{"compound": "SrY4As4", "space_group": "I4/mmm, #139", "method": "DFT-r2SCAN", "density [g/cm3]": 4.89, "cohesive energy [eV atom⁻¹]": 4.89, "density of states at the Fermi level [per eV per atom]": 0.253}
{"compound": "K5Nb3O10", "space_group": "R3m", "method": "DFT-r2SCAN", "density [g/cm3]": 3.55, "cohesive energy [eV atom⁻¹]": 5.42}